Crystal  Space group  Theory  Result  observed
Mg2FeH6  Fm-3m  DFT-r2SCAN  Fe 3d orbital occupancy per atom 7.4; mean energy of the filled iron 3d states measured from the valence band edge -0.92 eV; H 1s orbital occupancy per atom 1.4; mean energy of the filled hydrogen 1s states measured from the valence band edge -4.05 eV  -
C$_6$H$_{10}$  P$\bar{1}$, No. 2  r²SCAN+SOC  VB spin splitting 0.00 meV; valence-band spin-splitting coefficient α 0.00 eV Å; conduction band spin-splitting energy 0.00 meV; linear spin-splitting coefficient of the conduction band 0.00 eV Å  -
Zr$_7$Bi$_2$  P$\bar{6}$2m, No. 189  DFT-r2SCAN  average volume of zirconium atoms by Bader partitioning 21.0 Å^3; average volume of bismuth atoms by Bader partitioning 33.5 Å^3  -
YP$_2$O$_7$  Pa$\bar{3}$, No. 205  DFT-r2SCAN  net magnetization 0.10 Bohr magnetons per atom  -
BaZnSn3  I4mm  DFT-r2SCAN  elastic stiffness C11 63.4 GPa; elastic stiffness C12 51.7 GPa; elastic stiffness C13 26.3 GPa; elastic stiffness C33 78.7 GPa; elastic stiffness C44 26.0 GPa; elastic stiffness C66 12.3 GPa  -
CaPd$_2$Sb  R$\bar{3}$m, No. 166  DFT-r2SCAN  N(E$_F$) 0.44 per eV per atom  -
La$_3$ScIn$_2$  Cmmm, No. 65  DFT-r2SCAN  In 5s orbital occupancy per atom 1.2; normalized first moment of the occupied In 5s projected density of states about E$_F$ -5.21 eV; In 5p orbital occupancy per atom 2.2; normalized first moment of the occupied In 5p projected density of states about E$_F$ -1.26 eV  -
Sc$_2$Cu$_3$  Fdd2, No. 43  DFT-r2SCAN  width of the photon-energy range with hyperbolic dispersion 0.00 eV; average imaginary part of the interband relative permittivity (800–2500 nm) 55  -
Ba2ScOsO6  Fm-3m  DFT-r2SCAN  Os–O nearest-neighbor distance 1.97 Å; Sc–O nearest-neighbor distance 2.11 Å; Ba–O nearest-neighbor distance 2.88 Å  -
Ba$_3$P  R$\bar{3}$m, No. 166  r²SCAN+rVV10  slope of ln(magnetic moment) vs. ln(volume) -0.09; modulus of hydrostatic compression 12.3 GPa  -
Hf$_2$(CN$_2$)N$_2$  P$\bar{3}$m1, No. 164  DFT-r2SCAN  ab-plane hole mass 3.2 m_e; effective hole mass along the crystallographic c axis 0.66 m_e  -
WN  Pnma, No. 62  DFT-r2SCAN  average Bader charge of W 1.56 e; average Bader charge of N -1.56 e  -
anti-B-sesquioxide-type Mg$_3$N$_2$  -  DFT-r2SCAN  formation enthalpy -0.83 eV per atom  Mg3N2 (cubic, Ia-3): formation enthalpy -461 kJ/mol
Ta$_6$Mo$_5$Pd  Immm, No. 71  DFT-r2SCAN  Ta–Mo nearest-neighbor distance 2.75 Å; Ta–Pd nearest-neighbor distance 2.82 Å  -
defect chalcopyrite CdAl$_2$Te$_4$  -  r²SCAN+rVV10 shifted to the HSE06 gap  refractive index perpendicular to the c axis at 589 nm 2.95; c-axis refractive index at 589 nm 2.94  -
MnIr$_4$Al$_3$  Pmmm, No. 47  DFT-r2SCAN  shear modulus G 127 GPa; Young's modulus E 324 GPa; Poisson's ratio 0.28; crystal density 13.9 g/cm³; modulus of hydrostatic compression 241 GPa; A^U 0.23  -
Ba2Au3Sn4Sb  P-4m2  DFT-r2SCAN  real permittivity ε′ at 633 nm -3.7; imaginary part of the relative permittivity at 633 nm 20  -
La6Ru2PtCl3  C2/m, monoclinic  r²SCAN+rVV10  average volume of lanthanum atoms by Bader partitioning 24.5 Å^3; average volume of ruthenium atoms by Bader partitioning 30.2 Å^3; average volume of platinum atoms by Bader partitioning 33.6 Å^3; average volume of chlorine atoms by Bader partitioning 30.7 Å^3  -
Pd$_8$In$_2$Te  P4/mmm, No. 123  DFT-r2SCAN  N(E$_F$) 0.27 per eV per atom  -
KAgTeF$_6$  P3, No. 143  DFT-r2SCAN  K 3p orbital occupancy per atom 6.0; mean energy of the filled potassium 3p states measured from the valence band edge -10.68 eV; Ag 4d orbital occupancy per atom 9.9; mean energy of the filled silver 4d states measured from the valence band edge -0.67 eV; Te 5s orbital occupancy per atom 1.6; mean energy of the filled tellurium 5s states measured from the valence band edge -8.44 eV  -
Mg6ZnIn3  P21/m  DFT-r2SCAN  ħω_p 5.95 eV; v$_F$,rms 8.80 ×10⁵ m/s; ρ·λ 13.2 ×10⁻¹⁶ Ω m²; minimum plasma frequency 5.69 eV; maximum Drude plasma frequency 6.19 eV; ρλ product along the best axis 12.1 ×10⁻¹⁶ Ω m²  -
Pt6ZnGa8  R-3  DFT-r2SCAN  N(E$_F$) 0.22 per eV per atom  -
AgGeIrO$_6$  C2/c, No. 15  DFT-r2SCAN  mean atomic volume 11.5 Å^3/atom  -
AcPaHfS$_6$  P$\bar{3}$1c, No. 163  r²SCAN+rVV10  Ac 6d orbital occupancy per atom 1.5; Ac 5f orbital occupancy per atom 0.5; mean energy of the filled actinium 5f states measured from the valence band edge -2.61 eV; Pa 6d orbital occupancy per atom 2.7; Pa 5f orbital occupancy per atom 1.7; mean energy of the filled protactinium 5f states measured from the valence band edge -0.97 eV  -